Simulation summary

formula, symmetry, functional, result
SnAgTe2, "I41/amd, tetragonal", DFT-PBE, net spin moment 0.00 Bohr magnetons per atom
Ca3PN, "Pm-3m, cubic", hybrid DFT (HSE06), computed band gap Eg 1.63 eV
Sr2PCl, "R-3m, rhombohedral", a fit to the RPA's screening (on r²SCAN's bands), reciprocal screening length 1.20 Å⁻¹
TiGeSiO6, "Ima2, orthorhombic", hybrid DFT (HSE06), computed band gap Eg 6.06 eV
InNaSe2, "R-3m, rhombohedral", hybrid DFT (HSE06), net spin moment 0.00 Bohr magnetons per atom
C3S2Cl4, "Cmcm, orthorhombic", r²SCAN+D4, net spin moment 0.00 Bohr magnetons per atom
BiYTe3, "R-3m, rhombohedral", r²SCAN+rVV10, computed band gap Eg 0.79 eV
Sc2CsAsS2, "P-3m1, trigonal", hybrid DFT (HSE06), computed direct band gap 2.00 eV